Calculated properties

formula & symmetry & functional & bulk resistivity times mean free path along the axis where the product is largest [×10⁻¹⁶ Ω m²] \\
\hline
triclinic gold indium antimonide Au$_{5}$In$_{2}$Sb$_{2}$ & P$\bar{1}$ & r²SCAN & 14.6 \\
orthorhombic intermetallic Sc$_{2}$Mg$_{3}$Co$_{2}$ & Cmmm & r²SCAN & 168 \\